Calculated properties

Compound  Symmetry  System  Functional  Result  experiment
ZrSi5N8  I-4, No. 82  -0.75% biaxial strain in the (001) plane  PET-OMAD-S (machine-learned potential)  strain energy per atom 1.089 meV per atom; average in-plane normal stress (+ tensile, − compressive) -2.200 GPa  -
intermetallic TiPt  Pm-3m, No. 221  on the lattice of TiFe  revPBE  density of states within about 0.2 eV of the Fermi energy 1.224 states/eV per atom  -
La3Ti2N3O4  I-4m2, No. 119  +1% uniaxial strain along [110]  DFT (PBE)  lattice parameter a 3.962 angstrom; lattice constant c 20.71 angstrom; theoretical density 6.318 g/cc; average nearest-neighbor distance 2.154 angstrom; shortest Ti–X distance (X in the first shell) 1.928 angstrom; longest Ti bond length in the first coordination shell 1.997 angstrom  -
ditantalum pentoxide  Cmmm, No. 65  -  DFT (PBE)  formation enthalpy -2.85 eV per atom  Ta2O5 (phase not stated): formation enthalpy -2090 kJ/mol (298 K)